r2SCAN+rVV10 predicts that the (221) surface of Mg3Pt5 [Cmmm] has a surface energy σ of 1.8 J/m². r2SCAN+U+rVV10 predicts that the (100) surface plane of CrZr2O6 [P-1] has a surface energy σ of 0.7 J/m². r2SCAN+rVV10 gives the (120) surface plane of cation-ordered orthorhombic zinc titanium nitride a surface energy σ of 2.0 J/m². DFT-r2SCAN gives the (12-32) surface plane of Y3InO6 [R-3] a surface energy σ of 1.5 J/m². r2SCAN+D4 predicts that the (20-1) surface of Bi2AsS2 [C2/m] has a surface energy σ of 0.3 J/m². DFT-r2SCAN gives the (110) surface plane of TiSn2O6 [P4_2/mnm] a surface energy σ of 1.0 J/m². DFT-r2SCAN gives the (010) surface plane of Sc12Al11SbN24 [Pm] a surface energy σ of 1.3 J/m². r2SCAN+rVV10 gives the (10-11) surface plane of hexagonal molybdenum phosphide a surface energy σ of 2.4 J/m². DFT-r2SCAN predicts that the (101) surface plane of HfZrN [Pmn2_1] has a surface energy σ of 2.3 J/m². DFT-r2SCAN predicts that the (10-12) surface plane of LaAlSi2 [P-3m1] has a surface energy σ of 0.8 J/m². DFT-r2SCAN predicts that the (211) surface plane of Bi13O20 [I23] has a surface energy σ of 0.5 J/m². DFT-r2SCAN predicts that the (130) surface plane of Fe5Ir [Cmmm] has a surface energy σ of 2.6 J/m². DFT-r2SCAN predicts that the (101) surface plane of ZrTa3C4 [C2/m] has a surface energy σ of 1.8 J/m². r2SCAN+rVV10 gives the (0001) surface of BiGaTeO6 [P312] (remark: may be polar) a surface energy σ of 2.4 J/m². r2SCAN+rVV10 gives the (131) surface of LaYbSe3 [Cmcm] a surface energy σ of 0.7 J/m². DFT-r2SCAN gives the (20-1) surface plane of ordered TlZr0.125Ti0.875WO5F [Cm] a surface energy σ of 0.7 J/m². DFT-r2SCAN predicts that the (100) surface of Zr3In [Pm-3m] has a surface energy σ of 1.7 J/m². r2SCAN+rVV10 predicts that the (114) surface plane of Ag2CuSbSe4 [I-42m] has a surface energy σ of 0.4 J/m². DFT-PBEsol predicts that the (211) surface of TaZn3 [Pm-3m] has a surface energy σ of 2.3 J/m². r2SCAN+rVV10 predicts that the (0001) surface plane of Ti3TaIn2C2 [P3m1] has a surface energy σ of 2.1 J/m². DFT-r2SCAN predicts that the (111) surface plane of BaAu2Bi2 [P2_1/m] has a surface energy σ of 0.5 J/m². DFT-r2SCAN predicts that the (11-2) surface plane of Zn2Ni3SnO8 [C2/m] has a surface energy σ of 1.3 J/m². DFT-r2SCAN predicts that the (211) surface of BaB6 [Pm-3m] has a surface energy σ of 2.2 J/m². DFT-r2SCAN predicts that the (102) surface plane of Sr2H2Te [I4/mmm] has a surface energy σ of 0.5 J/m².